Simulation summary

We ran AM05 on La1 P2 (Fm-3m) and found that its softest optical mode frequency at q = 0 (negative if unstable) is 186.8 1/cm.

We ran SevenNet-l3i5 (machine-learned potential) on F3 In1 K1 (R-3) and found that its softest optical mode frequency at q = 0 (negative if unstable) is 54.54 1/cm.

When a sheet of S2 Ti1 is calculated with SevenNet-l3i5 (machine-learned potential), the softest optical mode frequency at q = 0 (negative if unstable) is 150.9 1/cm.

We ran PBEsol on Ca1 Na3 S4 Y1 (P-43m) and found that its softest optical mode frequency at q = 0 (negative if unstable) is 65.07 1/cm, its direction-averaged optical dielectric constant is 3.984, its long-wavelength refractive index n∞ averaged over polarisation directions is 1.996 and its optical birefringence (extraordinary minus ordinary) is 0.000.